Computed values

LDA run on BeSO4 (space group I-4), +2.4% biaxial strain in the (001) plane, other dimensions held finished: energy relative to the unstrained cell = 1.227 meV/atom, mean in-plane stress, positive in tension = 1.314 GPa
PET-OMat-S+D3(BJ) (machine-learned potential) run on wurtzite MgSe (space group P6₃mc), (0001) in-plane biaxial strain of -2% finished: energy relative to the unstrained cell = 5.043 meV/atom, mean in-plane stress, positive in tension = -1.585 GPa
PBE+D3(BJ) run on Na2HgO2 (space group I4/mmm), -4.5% biaxial strain in the (001) plane finished: energy relative to the unstrained cell = 22.79 meV/atom, mean in-plane stress, positive in tension = -5.667 GPa
PET-MAD-S 1.6 (machine-learned potential) run on GeSi3 (space group P-4m2), +4.5% shear strain between [110] and [001] finished: energy relative to the unstrained cell = 8.152 meV/atom, shear stress = 2.859 GPa
PBE+D3(BJ) run on ordered Cd₀.₅Zn₀.₅Se (space group P-4m2), -2% uniaxial deformation along [001] finished: energy relative to the unstrained cell = 1.071 meV/atom, uniaxial stress, positive in tension = -0.635 GPa
PBE run on zincblende SeZn (space group F-43m), (111) in-plane biaxial strain of +2% finished: energy relative to the unstrained cell = 6.630 meV/atom, mean in-plane stress, positive in tension = 2.209 GPa
PET-OMAD-S (machine-learned potential) run on ordered Si₀.₅Sn₀.₅ (space group P6₃mc), under biaxial strain of +2.25% in the (0001) plane, other dimensions fixed finished: energy relative to the unstrained cell = 11.27 meV/atom, mean in-plane stress, positive in tension = 2.840 GPa
GFN1-xTB (tight binding) run on graphite (C) (space group P6₃/mmc), (0001) in-plane biaxial strain of +2.4% finished: energy relative to the unstrained cell = 43.02 meV/atom, mean in-plane stress, positive in tension = 31.77 GPa
GFN1-xTB (tight binding) run on zincblende AlAs (space group F-43m), -1.2% uniaxial deformation along [110] finished: energy relative to the unstrained cell = 0.784 meV/atom, uniaxial stress, positive in tension = -0.979 GPa
rigid-ion Morse (force field) run on MgO₃Zn₂ (space group I4/mmm), -1.5% uniaxial deformation along [001] finished: energy relative to the unstrained cell = 1.785 meV/atom, uniaxial stress, positive in tension = -4.234 GPa
CHGNet 0.3.0 (machine-learned potential) run on ordered Sc₀.₅Al₀.₅N (space group P4/mmm), -1.5% uniaxial deformation along [110] finished: energy relative to the unstrained cell = 1.306 meV/atom, uniaxial stress, positive in tension = -2.957 GPa
r2SCAN+rVV10 run on SiC (space group P-6m2), -1.5% biaxial strain in the (0001) plane finished: energy relative to the unstrained cell = 15.07 meV/atom, mean in-plane stress, positive in tension = -11.69 GPa
PBEsol run on delafossite CuRhO2 (space group R-3m), +1.6% biaxial strain in the (0001) plane finished: energy relative to the unstrained cell = 3.212 meV/atom, mean in-plane stress, positive in tension = 3.162 GPa
PET-MAD-S 1.6 (machine-learned potential) run on zinc-blende GaAs (space group F-43m), -3% biaxial strain in the (001) plane, other dimensions held finished: energy relative to the unstrained cell = 19.89 meV/atom, mean in-plane stress, positive in tension = -4.971 GPa
PBE run on antifluorite Li₂S (space group Fm-3m), -2% uniaxial deformation along [111] finished: energy relative to the unstrained cell = 1.569 meV/atom, uniaxial stress, positive in tension = -1.636 GPa
PBEsol run on ordered Ga₀.₅Al₀.₅P₀.₅Sb₀.₅ (space group Pmm2), -3.6% strain along the [010] axis, no transverse cell relaxation finished: energy relative to the unstrained cell = 13.61 meV/atom, uniaxial stress, positive in tension = -5.023 GPa
PBE+D3(BJ) run on rhombohedral Sb, +1% strain along the [1-100] axis, no transverse cell relaxation finished: energy relative to the unstrained cell = 0.841 meV/atom, uniaxial stress, positive in tension = 0.954 GPa
PET-OMat-S (machine-learned potential) run on matlockite-type CaClF, (001) in-plane biaxial strain of -3% finished: energy relative to the unstrained cell = 6.043 meV/atom, mean in-plane stress, positive in tension = -1.200 GPa
LDA run on α-AlH₃, (10-10) in-plane biaxial strain of +1% finished: energy relative to the unstrained cell = 0.208 meV/atom, mean in-plane stress, positive in tension = 1.283 GPa
r2SCAN+rVV10 run on cooperite (PtS), (001) in-plane biaxial strain of -1.5% finished: energy relative to the unstrained cell = 4.594 meV/atom, mean in-plane stress, positive in tension = -2.594 GPa
PBE run on ordered Ga₀.₅Al₀.₅N (space group R-3m), -0.8% uniaxial deformation along [0001] finished: energy relative to the unstrained cell = 1.024 meV/atom, uniaxial stress, positive in tension = -4.403 GPa
PBE run on KTaO3 (space group Pm-3m), +1.2% biaxial strain in the (001) plane finished: energy relative to the unstrained cell = 4.893 meV/atom, mean in-plane stress, positive in tension = 5.191 GPa
PET-MAD-S 1.6 (machine-learned potential) run on ferroelectric NNaO₂, +0.75% shear, axes [010] and [100] finished: energy relative to the unstrained cell = 0.079 meV/atom, shear stress = 0.169 GPa
PBEsol run on magnesite (MgCO3) (space group R-3c), +1.6% biaxial strain in the (10-10) plane finished: energy relative to the unstrained cell = 2.723 meV/atom, mean in-plane stress, positive in tension = 3.277 GPa